First-principles data

| formula | case | theory | density-of-states mass of the holes by G0W0 [mₑ] |
|---|---|---|---|
| wurtzite beryllia | start: r²SCAN, carriers: holes | G0W0@r2SCAN, with spin-orbit coupling where it matters, at 300 K | 1.86 |